{"compound": "La2Pd4InAl3", "space_group": "P-4m2", "method": "DFT-r2SCAN", "mean atomic volume [A^3/atom]": 20.5}